defect-free O site near the interface of HfO2 on the Si(001) substrate, 0.1 Å into the amorphous HfO2 from interface 2, the lower (001) face of Si against HfO2, total charge +1, reaction: H in a bond of the channel → H on the interface's O; HISS (remark: one path at one site in one model; an end point may not be fully relaxed; more than one step, with one saddle converged; not checked against measurements); forward reaction barrier: 1.61 eV
hydroxylated α-cristobalite SiO2(101) (single silanols, 4.9 OH/nm²), band of the Mo-N stretch of N bonded to two C and Mo (3 modes per cell) at the reacting site before the step O-Mo(NMe2)3* → O-MoH(NMe2)2* + MeN=CH2 (earlier: Mo(NMe2)4 binds at O-H and loses NMe2 as HNMe2), lateral cell size 1.6 nm²; r²SCAN+rVV10 (remark: such values missed their lab check in r2SCAN+rVV10; less sure, as it couples to atoms that were held); intensity-weighted centroid of the harmonic frequencies: 547 cm^-1; harmonic band position after H → D exchange: 487 cm^-1
ZrO2:Sc (Pca2₁, 12.5% cation-site substitution, 3.12% of O sites vacant for charge balance), (001) film with εxx = εyy = 0% in the film plane, one Zr28Sc4O62 SQS supercell, homogeneous reversal via space group Pbcm, O atoms traversing the cation planes; r²SCAN+rVV10; volume per cation at the transition state: 33.32 Å^3; computed band gap Eg (at the transition state): 3.58 eV
aqueous-phase oxidation by the HO2⁻ anion of the Ge–H bond in SiGe modeled as a GeH(SiH3)2–H cluster, 3 additional explicit water molecules, 1 M etchant, single-step oxidation; ωB97M-V/C-PCM//B3LYP-D4 (remark: this method missed its lab check); relative Gibbs energy of the pre-reactive complex (25 °C, separated reactants as zero): 30.3 kJ mol⁻¹; G_rel of the product complex (25 °C, reference: infinitely separated reactants): -328.5 kJ mol⁻¹
the gas-phase dissociation Fe(OAc)3 → Fe(OAc)2 + OAc; ωB97M-V//ωB97X-D3(BJ) (remark: not checked against measurements); BDE at 0 K: 2.84 eV
aqueous cleavage of the Ge-Ge bond of Ge(OH)-Ge at a corner of a ten-atom germanium cage capped with H, as on a (111) face (a cluster model of germanium), by HF2⁻, microsolvated by 3 extra waters, 1 mol/L etchant, associative route; LC-ωPBE-D3(BJ)/SMD//B3LYP-D4 (remark: this method missed its lab check; ωB97M-V's barriers for Ge and SiGe are far above those from measured etch rates); overall free-energy barrier ΔG‡ (25 °C, largest climb from the reactants or any earlier minimum): 158.2 kJ mol⁻¹; log₁₀(k_TST/s⁻¹) per bond (25 °C, [etchant] = 1 M): -14.9
monolayer ZrS2 on a polar monolayer of CuBiP2S6, √3×√3 on 1×1 cells, rotated by 30°, the polar layer strained to fit, the polar layer's dipole towards ZrS2, which lies on its side with the Cu; rev-vdW-DF2 (remark: not checked against measurements); valence-band maximum (VBM) vs. vacuum above the slab: -6.161 eV; energy of the conduction band bottom with the top-side vacuum level set to zero: -5.503 eV
H-covered Al0.5Ga0.5N(0001), reaction H* + H* → H2(g) (recombinative desorption) at two neighbouring top atoms (Ga-H and Ga-H), H on three of every four top atoms, 1.02 nm² cell; r²SCAN+rVV10 (remark: this method missed its lab check on barriers; one random arrangement of the alloy); barrier height ΔE‡: 2.53 eV; reverse barrier from the adsorbed products: 0.52 eV
a-In–Ga–Zn–O with cation ratio In:Ga:Zn = 3:1:1, O atom (bonded to 2 In, 1 Ga and 1 Zn; 3.95 Å from the defect) at an O vacancy (charge 0; the missing O was bonded to 2 In and 1 Ga; nearest metals In at 1.6 Å, Ga at 1.7 Å, In at 2.2 Å, In at 3.1 Å and Zn at 3.5 Å); DFT-r2SCAN (remark: such values missed their lab check; a learned potential made the glass; the sign means little, as η is near 1); C_Q(¹⁷O): 2.06 MHz; asymmetry ηQ of the quadrupole coupling tensor: 0.93
clean AlN(10-10) slab, F atom (in BF2; bonded to B) of reacted BF3 (split into BF2 (on Al and N) and F (on Al)), adsorbate coverage of 1.08 per nm²; r²SCAN ΔSCF on r²SCAN+rVV10 geometries (remark: not checked against measurements; other products may be lower); F 1s core-electron binding energy shift (ΔCEBE) relative to F bound to B in an isolated BF3 molecule: -2.24 eV; initial-state term of ΔEB(F 1s) relative to F attached to B in BF3 gas: -0.41 eV; final-state term of ΔBE(F 1s) vs. gas-phase BF3 (reference F bonded to B): -1.83 eV
wurtzite ZnO [P6_3mc, no. 186], nearest-neighbor Ag_Zn–V_O pair, lowest formation energy configuration for each q; HSEsol (remark: not checked against measurements); lowest principal value of the elastic dipole tensor for q = -1, EF = E_VBM (positive = expansive): -4.7 eV; median eigenvalue of Pij for q = -1 and EF = Ev (positive = lattice expansion): -4.5 eV; maximum eigenvalue of the elastic dipole tensor Pij for q = -1 and EF = E_VBM (positive = expansive): -2.7 eV
a-In–Ga–Zn–O with cation ratio In:Ga:Zn = 3:2:1, O atom (bonded to 2 In and 1 Ga; to 3 In and 1 Ga without the defect; 3.79 Å from the defect) at interstitial H (charge -1; as a hydroxyl; nearest metals In at 2.5 Å, In at 2.6 Å, Ga at 2.6 Å, In at 2.6 Å and In at 2.8 Å); LAK on r²SCAN geometries (remark: such values missed their lab check; a learned potential made the glass; it may ionize in a larger cell; metals trap two of the electrons, and in HSE06 such forms are almost never as stable as charge +1); C_Q(¹⁷O): 5.21 MHz
interstitial hydrogen near the interfaces of a ZrO2/SiO2 bilayer dielectric on Si(001), 0.7 Å into amorphous SiO2 from interface 2 = first SiO2/ZrO2 boundary, +1 state bonded to 1 O, -1 state bonded to 2 Zr; HISS (remark: one site in one model; the H stays a proton, with its electrons on the stack's own atoms; its depth differs with its charge; the same calculation in HSE06 missed its lab check); U_eff = E(q+1) + E(q−1) − 2E(q) at q = 0: -1.59 eV
clean (111) facet of bixbyite-structured In2O3, F atom (in F5W; bonded to W; F-W 1.88 Å) of reacted WF6 (split into F5W (on In and O) and F (on In)), adsorbate coverage of 0.56 per nm²; r²SCAN on r²SCAN+rVV10 geometries (remark: other products may be lower); Bader atomic charge q(F) in the electronic ground state: -0.62 e
Ta→Ru substitution (Ta in place of Ru) at the Σ3 (111)[1-10] symmetric tilt GB in CsCl-structure RuAl, 1 solute atom per 0.62 nm²; RPBE (remark: not checked against measurements); energy change on moving the solute from a substitutional site in bulk RuAl to the most stable segregation site: -0.48 eV
gas-phase dissociative electron attachment e⁻ + LaEt2(NH2) → LaEt(NH2) + C2H5⁻; B2GP-PLYP-D3(BJ)//ωB97X-D3(BJ) (remark: not checked against measurements); thermochemical reaction threshold ΔE(0 K): 2.90 eV
(001) silicon with Hf0.5Zr0.5O2 over an interlayer of SiO2, Si atom (bonded to 1 H at 1.45 Å and 3 O at 1.59 to 1.69 Å; bonded to the added H; 2.3 Å into the amorphous SiO2 from the SiO2/Hf0.5Zr0.5O2 interface nearest the channel's lower face) at interstitial H (charge -1; 2.5 Å into the amorphous SiO2 from the SiO2/Hf0.5Zr0.5O2 interface nearest the channel's lower face) in a stack; r²SCAN ΔSCF on HSE06 geometries (remark: atoms' shifts narrowly missed their lab check; one small model of the interface; atoms move off their sites; the frozen core made Si's shifts 12% too large in test molecules); change in the same atom's Si 2p binding energy on introducing the defect: -1.21 eV
Ru2Al3 intermetallic [I4/mmm, no. 139], vacancy-assisted hafnium migration, begun from Hf on an Ru site and an Ru vacancy, lowest pair configuration with Hf relocated to an Al site; RPBE on r²SCAN geometries (remark: the same calculation in r2SCAN missed its lab check; an upper bound); diffusion activation energy at constant vacancy concentration: 2.64 eV
clean platinum (111) surface, ordered monolayer of the alkyne C10H18 (R-C≡CH → RCC* + ½ H2, R = octyl), Γ = 3.75 molecules nm⁻², 1/cell; rev-vdW-DF2 (remark: this kind of calculation missed its lab check; such tilts were far too large); tail tilt angle θ from the surface normal: 49 °
alpha-Al2O3(1-102) bearing 8.2 terminal F/nm² and 8.2 bridging F/nm² after fluorination, etch step *AlF + *O + HF(g) + HF(g) → *AlF-F + *O-H + HF(g), where F is shared with Al (HF splitting its H-F bond over AlF and O, with a second HF as the proton's relay), at a site with one Al that starts bonded to O at 1.83, O at 1.85, O at 1.88, O at 1.94, O at 2.00 and F at 1.93 Å, 1.22 nm² cell; r²SCAN+rVV10 (remark: the surface is metastable, as it has a lower form); highest occupied orbital energy of the initial slab on the absolute vacuum scale: -11.29 eV; E_LUMO − E_vac of the slab before reaction: -5.05 eV
tantalum nitride (TaN) [P-62m, no. 189], iron impurity atoms dissolved, chemical-potential range limited by precipitation of the pure elements or by vacancies forming spontaneously, without other compounds as competing phases; RPBE on r²SCAN geometries (remark: the same calculation in r2SCAN missed its lab check; may not be converged with the cell's size; this route is in doubt); equilibrium Ea for Ta-vacancy-assisted diffusion from the ground-state site, Ta-rich: 5.80 eV; equilibrium activation energy Q for diffusion via Ta vacancies in the N-rich limit, measured from its lowest-energy site: 3.84 eV
4H-SiC(11-20) dosed from the pristine state to 7.5 adsorbed HF per nm², lateral cell area of 1.07 nm²; r²SCAN+rVV10 (remark: from a provisional projection); arithmetic mean of the H-C ICOHP over added H atoms bonded to 1 C: -8.05 eV; ICOBI bond index of the H–C bonds, averaged over added H with C coordination number 1: 0.88
amorphous indium-zinc oxide (5:1 In:Zn), O atom (neighbours In at 1.99 Å (which has 4 O), In at 2.15 Å (5 O), In at 2.21 Å (5 O); 1.94 Å from the defect) at an O vacancy (charge +2; the missing O was bonded to 3 In; nearest metals In at 1.9 Å, In at 2.0 Å, In at 2.2 Å, In at 3.7 Å and In at 3.9 Å); DFT-r2SCAN (remark: such values missed their lab check; a learned potential made the glass); C_Q(¹⁷O): 6.65 MHz; asymmetry ηQ of the quadrupole coupling tensor: 0.15
zirconium boride (ZrB2) [P6/mmm, no. 191], AlB2-type phase, stretched in the [0001] direction under uniaxial stress conditions; DFT-r2SCAN; σ_true at 30% tensile strain: 55.1 GPa; σ_true at 32.5% tensile strain: 55.1 GPa; σ_true at 35% tensile strain: 54.5 GPa; σ_true at 37.5% tensile strain: 53.7 GPa